{"compound": "monoclinic Ta3WMo(010)", "space_group": "#12", "system": "4.5 Å film", "method": "DFT-HSE06", "remark": "doubtful: it includes the strain energy of another functional's geometry", "surface energy per unit area [J m-2]": 3.0}
{"compound": "monoclinic PbSnSSe", "space_group": "#8", "system": "Bi incorporated on the Sn sublattice (BiSn) (5-fold site), 1 in 6", "method": "DFT-HSE06", "calculated largest gap near EF [eV]": 0.990, "calculated energy of the lowest unoccupied state relative to the highest occupied state [eV]": 0.000}
{"compound": "trigonal Ni2AgAl3", "space_group": "#156", "system": "neutral Ni vacancy defect (VNi) (6-fold site), 24-atom cell", "method": "DFT-r2SCAN", "remark": "doubtful: the result may have an error that comes from the set-up or the analysis", "mean outward relaxation of the nearest neighbours around the defect [Å]": -0.037}
{"compound": "monoclinic SrCa5Se6(010)", "space_group": "#12", "system": "6.3 Å film", "method": "DFT-r2SCAN", "calculated electronic band gap [eV]": 1.5}
{"compound": "Li2HgHF6", "space_group": "C2/m", "method": "DFT-r2SCAN", "DOS within ~0.2 eV of EF [states/eV per atom]": 0.309}
{"compound": "SrNbO3", "space_group": "Pnma", "method": "SevenNet-0 (machine-learned potential)", "E_form [eV per atom]": -2.8}
{"compound": "cubic Sn6SiO8", "space_group": "#216", "system": "Bi incorporated on the Sn sublattice (BiSn), 16.7% Bi", "method": "DFT-HSE06", "calculated energy of the lowest unoccupied state relative to the highest occupied state [eV]": 0.401, "total spin magnetic moment of the cell [μ_B]": 0.999, "largest single-site spin moment (m_max) [μ_B]": 0.368}
{"compound": "ZnPS3", "system": "neutral P vacancy defect (VP) in a sheet, 30-atom cell", "method": "DFT-HSE06", "calculated largest gap near EF [eV]": 1.307, "calculated energy of the lowest unoccupied state relative to the highest occupied state [eV]": 1.221, "total spin magnetic moment of the cell [μ_B]": 1, "largest single-site spin moment (m_max) [μ_B]": 0.183}